Simulation summary

Calculations on a neutral O vacancy (site 3 of 6) in MgZn5O6 [P3m1] (36-atom cell, from the pure elements) with PBE yield an E_form of 5.21 eV.
Calculations on a neutral C vacancy in TaC [P63/mmc] (32-atom cell, C-rich) with PET-OMat-S (machine-learned potential) yield an E_form of 1.70 eV.
With PBEsol, we obtain for the Ga_In^0 defect in ordered InGa0.5Al0.5O3 [No. 187] (30-atom cell, from the pure elements) an E_form of -0.43 eV.
With rev-vdW-DF2, we obtain for the V_Se^0 defect in ordered W0.5Mo0.5SeTe [No. 187] (24-atom cell, from the pure elements) an E_form of 3.66 eV.
With PBEsol, we obtain for a neutral C-on-Ge antisite (site 3 of 7) in Ge7C [P3m1] (32-atom cell, C-rich) an E_form of 2.32 eV.
With PW91, we obtain for the Hf_i^0 defect in ordered Hf0.75Zr0.25O2 [No. 38] (24-atom cell, from the pure elements) (remark: doubtful: it includes the strain energy of another functional's geometry) an E_form of 4.92 eV.
With r2SCAN, we obtain for the V_Ge^0 defect (site 2 of 5) in ordered Ge0.625Si0.375 [No. 8] (32-atom cell, Si-rich) (remark: doubtful) an E_form of 2.78 eV.
Calculations on the C_i^0 defect in 3C-SiC (54-atom cell, Si-rich) with MACE-MPA-0 (machine-learned potential) yield an E_form of 5.41 eV.
With PBE, we obtain for the C_N^0 defect in Hf2CN [No. 166] (28-atom cell, from the pure elements) (remark: doubtful: it includes the strain energy of another functional's geometry) an E_form of 1.63 eV.
Calculations on a neutral Te interstitial in Sb2SSeTe [R3m] (35-atom cell, from the pure elements) with LDA (remark: doubtful: it includes the strain energy of another functional's geometry) yield an E_form of 1.83 eV.
Calculations on the Se_Mo^0 defect in TaMoS2Se2 [No. 156] (24-atom cell, from the pure elements) with optB88-vdW (remark: doubtful: it includes the strain energy of another functional's geometry) yield an E_form of 5.46 eV.
Calculations on the V_S^0 defect in CsGaS2-mC16 [No. 15] (32-atom cell, from the pure elements) with PBEsol yield an E_form of 2.35 eV.
Calculations on a neutral Si interstitial in HfGeSi4N8 [I-4] (28-atom cell, from the pure elements) with PBE (remark: doubtful: it includes the strain energy of another functional's geometry) yield an E_form of 4.03 eV.
With optB88-vdW, we obtain for the V_Hf^0 defect in HfZrCN [No. 160] (28-atom cell, from the pure elements) (remark: doubtful: it includes the strain energy of another functional's geometry) an E_form of 5.39 eV.
With PBEsol, we obtain for the V_In^0 defect in L12 La3In [No. 221] (32-atom cell, In-rich) (remark: doubtful) an E_form of 2.92 eV.
Measurements on Pt (Fm-3m) find a vacancy formation energy of 1.51 eV (monovacancy formation enthalpy). With r2SCAN, we obtain for the V_Pt^0 defect in Pt [No. 225] (27-atom cell, from the pure elements) an E_form of 0.64 eV.
Calculations on the Hg_Mg^0 defect in Mg2HgSeTe2 [No. 119] (under +2.4% of biaxial strain in the (001) plane (on the ordered crystal's own axes), 30-atom cell, from the pure elements) with PBE (remark: doubtful: it includes the strain energy of another functional's geometry) yield an E_form of 1.78 eV.
With PET-MAD-S 1.6 (machine-learned potential), we obtain for the Li_i^0 defect in ordered PbS0.5Te0.5 [No. 166] (28-atom cell, from the pure elements) an E_form of -0.72 eV.
With PBE, we obtain for the Si_i^0 defect in CoNiSi4 [No. 123] (24-atom cell, from the pure elements) an E_form of 4.02 eV.
With r2SCAN, we obtain for the V_W^0 defect in W2Ni3Si [No. 194] (36-atom cell, from the pure elements) an E_form of 3.06 eV.
With PBEsol, we obtain for the Rb_i^0 defect in ordered Cs0.5Rb0.5Cl0.75Br0.25 [No. 25] (under +0.8% of biaxial strain in the (100) plane ({110} on the underlying tetragonal axes), 32-atom cell, from the pure elements) (remark: doubtful: it includes the strain energy of another functional's geometry) an E_form of 1.89 eV.
With MS2, we obtain for a neutral Se vacancy in Rb2Li2SeS [P21/m] (24-atom cell, from the pure elements) (remark: doubtful: it includes the strain energy of another functional's geometry) an E_form of 4.63 eV.
With SCAN, we obtain for the Li_i^0 defect in Ge2N2O [No. 36] (30-atom cell, from the pure elements) (remark: doubtful: it includes the strain energy of another functional's geometry) an E_form of -0.59 eV.
With PBE, we obtain for the H_i^0 defect in alpha-Al (27-atom cell, from the pure elements) an E_form of 0.83 eV.